LDA gives Hf2ZrTaSe2Te6 [P1, triclinic] a theoretical band gap Eg of 0.00 eV.
HSE06 gives Ru4NiPd3P4 [P-43m, cubic] a theoretical band gap Eg of 0.00 eV.
HSE06 predicts that HfRhPdSn [F-43m, cubic] has a theoretical band gap Eg of 0.00 eV.
HSE06 gives SrRhNiGa2 [I-4m2] a theoretical band gap Eg of 0.00 eV.
HSE06 gives LaCu2Ag3 [P6/mmm, hexagonal] a theoretical band gap Eg of 0.00 eV.
HSE06 gives InBSb2 [P-4m2, tetragonal] (-0.8% uniaxial strain along [001]) a theoretical band gap Eg of 0.00 eV.
r2SCANh gives AlB4N3P2 [R3m] (-1% biaxial strain in the (0001) plane) a theoretical band gap Eg of 1.05 eV.
TM predicts that ordered Cu2ZnSi0.5Ge0.5Se2.5S1.5 [P1, triclinic] has a theoretical band gap Eg of 0.64 eV.